Calculated properties

## amorphous In-Ga mixed oxide with a molar In-to-Ga ratio of 3:1, O atom (bonded to 4 In; 2.96 Å from the defect) at an O vacancy (charge +2; the missing O was bonded to 3 In and 1 Ga; nearest metals In at 2.2 Å, Ga at 2.2 Å, In at 2.3 Å, In at 2.5 Å and In at 3.3 Å)
LAK on r2SCAN geometries results
remark: such values missed their lab check; a learned potential made the glass; the structure isn't a minimum in HSE06
C_Q (e²qQ/h) of ¹⁷O: 2.67 MHz

## gaseous Sn(MeCp)2, name: bis(methylcyclopentadienyl)tin
ωB97M-V without VV10//ωB97X-D3(BJ) results
remark: not checked against measurements
average static electronic dipole polarizability: 27.1 Å^3

## interstitial O atom in the vicinity of the a-HfO2/a-SiO2 interface, d = 4.0 Å from interface 1 into a-SiO2, bonding: 2 O (q = +2), 3 Hf (q = -2)
HSE06 results
remark: one site in one model; a metastable level; the defect moves or rebonds away from this site; not converged with the cell's size; its depth differs with its charge; this method missed its lab check; includes rebonding
unrelaxed trap level (-1 → -2, initial-state geometry) above the valence band top of amorphous HfO2: 3.41 eV
reorganization energy in the final charge state, q = -1 → -2: 2.26 eV
mass-weighted atomic displacement on charge capture or emission, ΔQ (-1/-2): 9.3 amu^½ Å

## β-Ga2O3, S atom occupying an O lattice site complexed with a native Ga interstitial, charge +3, on the Ga site with 4 O at 1.84 to 1.87 Å and the O site with 3 Ga at 1.84 to 1.94 Å, atom: S with 4 Ga at 2.22 to 2.59 Å and 4 O at 2.85 to 2.87 Å, part of the defect
HSE06 ΔSCF on r2SCAN geometries results
remark: such values missed their lab check, which had only other elements
S 2p XPS chemical shift vs. S on the O site (q = 0): 1.02 eV